Simulation summary

DFT (PBEsol) run on Ti3RhZn2 (space group P4mm, tetragonal) (remark: without LO-TO splitting) finished: highest optical phonon frequency at Γ = 298 1/cm
HISS run on MoAl5 (space group P6322, hexagonal) finished: density of states within about 0.4 eV of the Fermi energy = 0.134 states/eV per atom
HSE06 hybrid DFT run on In4AlPAs4 (space group I-4m2, tetragonal), (100) surface plane, 4.2 Å thick finished: conduction band minimum below the vacuum level = 3.36 eV
PET-MAD-S 1.6 (machine-learned potential) run on In4Ga3Sb7 (space group R3, rhombohedral), S(Sb) (site 2 of 3), 1/14 substitution finished: energy of substitution = -0.17 eV
DFT (PBEsol) run on Ba2AgZn3In4 (space group P-4m2, tetragonal), neutral In(Zn) (5-fold site), calculated in a cell of 30 atoms finished: density of states within about 0.4 eV of the Fermi energy = 0.511 states/eV per atom
HSE06 hybrid DFT run on ordered In0.25Ga0.75N (space group Pmm2, orthorhombic), neutral V(N) (next to 2 Ga and 2 In), calculated in a cell of 32 atoms finished: calculated HOMO-LUMO energy gap ΔEHL = 0.023 eV, highest spin magnetic moment among all atomic sites = 0.053 μ_B
r2SCAN meta-GGA run on Sc2Se3 (space group P21/m, monoclinic), (010) surface plane, 13.3 Å thick finished: γ_surf = 0.74 J/m^2
B3LYP run on ZrSnS2Se2 (space group P-3m1, trigonal), Hf(Sn), 1/4 substitution finished: calculated maximum bandgap in the neighbourhood of the Fermi energy = 0.747 eV, calculated HOMO-LUMO energy gap ΔEHL = 0.747 eV
BEEF-vdW run on L12 TiIr3, Cu(Ir), 1/24 substitution (remark: doubtful: it includes the strain energy of another functional's geometry) finished: energy of substitution = 0.84 eV
DFT (PBEsol) run on V2Pd3 (space group I4/mmm, tetragonal) finished: enthalpy of formation = -0.25 eV per atom
DFT (PBEsol) run on CaMg11Pd (space group C2/m, monoclinic), neutral V(Mg) (next to 1 Ca, 12 Mg and 1 Pd), 52-atom cell, μi = μi(pure element) finished: energy of formation = 0.89 eV
r2SCAN meta-GGA run on Hf3IrAu2Al3 (space group P-62m, hexagonal), (10-10) surface plane, 5.8 Å thick finished: mean nearest-neighbor separation = 2.571 angstrom, vertical distance between the film's topmost and bottommost nuclei = 4.406 angstrom, smallest interatomic separation = 2.520 angstrom